DFT results

HSE06 on r2SCAN+rVV10 geometries predicts that Pca2₁ Hf₀.₂₅Zr₀.₇₅O₂ with 6.25% Ti on the cation sites (stress-free, one quasi-random Zr23Hf7Ti2O64 cell, uniform polarization reversal through the tetragonal structure) has a theoretical electronic band gap (at the transition state) of 4.8 eV.
HSE06 on r2SCAN geometries gives an O atom (bonded to 2 Ga and 1 Zn; 3.84 Å from the defect) at interstitial H (charge +1; as a hydroxyl; nearest metals Zn at 2.3 Å, Zn at 2.4 Å, Ga at 2.5 Å, Zn at 2.8 Å and Zn at 3.0 Å) in amorphous Ga-Zn oxide (Ga:Zn = 1:2) (remark: such values missed their lab check; a learned potential made the glass) a NQCC C_Q for ¹⁷O of 5.34 MHz.
LAK on r2SCAN geometries gives an O atom (bonded to 3 Ga at 1.86 to 1.91 Å) in amorphous In-Ga-Zn oxide (In:Ga:Zn = 1:4:1) (defect-free, quenched sample 7) (remark: such values missed their lab check; a learned potential made the glass) a NQCC C_Q for ¹⁷O of 3.92 MHz.
PBEsol predicts that the band of the Hf-N stretch of N bonded to two C and Hf (mixed with the rock of CH3 bonded to N; symmetric N-C stretch of CH3 bonded to N; one mode per cell) at the reacting site before the step O-H* + (O)2Hf(C5H5)(NMe2)* → (O)3Hf(C5H5)* + HNMe2 (earlier: HfCp(NMe2)3 binds at O-H and loses NMe2 as HNMe2, then the grafted group loses NMe2 as HNMe2 to another O-H) on amorphous SiO₂ surface with 4.1 OH groups per nm² (1.5 nm² cell) (remark: one small patch, and a learned potential made the glass) has an average length of the bonds undergoing the stretching vibration of 2.003 angstrom.